{"compound": "P7 Ru12 Sc2", "space_group": "P-6", "system": "S substitutional on P (7-fold site), 1 in every 14 substituted", "method": "HSE06", "density of states within about 0.4 eV of the Fermi level [states/eV per atom]": 0.273}
{"compound": "SnW2MoS8", "space_group": "Pmm2", "system": "In substituting for W (site 1 of 2), 1 in 4", "method": "HSE06+D3(BJ)", "density of states within about 0.4 eV of the Fermi level [states/eV per atom]": 0.259}
{"compound": "Hf3TiN4", "space_group": "C2/m", "system": "C substituting for N (site 1 of 5), 1 in 24", "method": "PBEsol", "density of states within about 0.4 eV of the Fermi level [states/eV per atom]": 0.346}
{"compound": "B4 Mo3 V1", "space_group": "Pm", "method": "HISS", "density of states within about 0.4 eV of the Fermi level [states/eV per atom]": 0.356}
{"compound": "Sb4AsTe7", "space_group": "P-3m1", "system": "Si substituting for As, 1 in 4", "method": "HISS", "density of states within about 0.4 eV of the Fermi level [states/eV per atom]": 0.294}
{"compound": "Al5 Co4 Ni3 Ta2 Ti2", "space_group": "Cm", "method": "PBEsol", "density of states within about 0.4 eV of the Fermi level [states/eV per atom]": 0.782}
{"compound": "Sn5Ge5Si2", "space_group": "Cm", "system": "neutral Si-on-Ge antisite (next to 2 Ge and 2 Sn), 36-atom cell", "method": "r2SCAN", "density of states within about 0.4 eV of the Fermi level [states/eV per atom]": 0.063}
{"compound": "Mo1 N1", "space_group": "P3m1", "system": "Br substitutional on N, 1 in every 18 substituted", "method": "HSE06", "density of states within about 0.4 eV of the Fermi level [states/eV per atom]": 0.395}
{"compound": "Hf1 Pd1 Sn1", "space_group": "P63mc", "method": "r2SCAN+SOC", "density of states within about 0.4 eV of the Fermi level [states/eV per atom]": 0.221}
{"compound": "Ag1 In1 Ti1 Zn1", "space_group": "P4mm", "system": "Sn substitutional on In, 1 in every 8 substituted", "method": "r2SCAN+D3(BJ)-ATM", "density of states within about 0.4 eV of the Fermi level [states/eV per atom]": 0.514}
{"compound": "Nb1 O4 W1", "space_group": "I41md", "method": "TM", "density of states within about 0.4 eV of the Fermi level [states/eV per atom]": 0.326}
{"compound": "Ga2AlN2As", "space_group": "Imm2", "system": "In substituting for Al, 1 in 5", "method": "HISS", "density of states within about 0.4 eV of the Fermi level [states/eV per atom]": 0.031}
{"compound": "Te4 Ti1 Zr1", "space_group": "P2/m", "system": "Ru substitutional on Ti, 1 in every 4 substituted", "method": "r2SCAN+rVV10", "density of states within about 0.4 eV of the Fermi level [states/eV per atom]": 0.359}
{"compound": "N2 S1 Sb1 Ti4", "space_group": "P-6m2", "system": "neutral Sb vacancy, 32-atom host supercell", "method": "r2SCAN+SOC", "remark": "doubtful: the average over energy may be far from the value at the Fermi level itself, and can even change the other way", "density of states within about 0.4 eV of the Fermi level [states/eV per atom]": 0.530}
{"compound": "ZnGeAs2", "space_group": "P-4m2", "system": "Sn substituting for Ge, 1 in 8", "method": "HSE06", "density of states within about 0.4 eV of the Fermi level [states/eV per atom]": 0.024}
{"compound": "Nb2 Pt1 S4 Se2", "space_group": "C2/m", "method": "HISS+SOC", "density of states within about 0.4 eV of the Fermi level [states/eV per atom]": 0.099}
{"compound": "Au1 Mg1 O6 Se2", "space_group": "P-1", "method": "PBEsol", "remark": "doubtful: it relaxed to a cell whose proportions differ from the given one's by over 8%", "density of states within about 0.4 eV of the Fermi level [states/eV per atom]": 0.195}
{"compound": "Hf1 Nb2 O8 Ti1", "space_group": "Pmm2", "system": "neutral Nb vacancy (site 1 of 2), 24-atom host supercell", "method": "rMS-RPBEl", "density of states within about 0.4 eV of the Fermi level [states/eV per atom]": 0.472}
{"compound": "Hf4 S1 Se1", "space_group": "Amm2", "method": "PBEsol", "density of states within about 0.4 eV of the Fermi level [states/eV per atom]": 0.456}
{"compound": "TaN", "space_group": "P-62m", "system": "Pd substituting for Ta (3-fold site), 1 in 18", "method": "rSCAN", "density of states within about 0.4 eV of the Fermi level [states/eV per atom]": 0.203}
{"compound": "MgCo6SbAs3", "space_group": "P-6m2", "system": "neutral Co vacancy (4-fold site), 33-atom cell", "method": "PBEsol", "density of states within about 0.4 eV of the Fermi level [states/eV per atom]": 0.724, "spin polarisation near the Fermi level [%]": -3.03, "net spin moment of the cell [μB]": 1.419, "largest spin moment on one atom [μB]": 0.260}
{"compound": "Ga1 In3 Te4", "space_group": "Cmmm", "method": "r2SCAN+SOC", "density of states within about 0.4 eV of the Fermi level [states/eV per atom]": 0.413}
{"compound": "L10 VIr", "space_group": "P4/mmm", "system": "Sb substitutional on Ir, 1 in every 16 substituted", "method": "PBEsol", "density of states within about 0.4 eV of the Fermi level [states/eV per atom]": 0.958}
{"compound": "C15 TiCo2", "system": "Ca substitutional on Ti, 1 in every 8 substituted", "method": "BEEF-vdW", "density of states within about 0.4 eV of the Fermi level [states/eV per atom]": 1.460}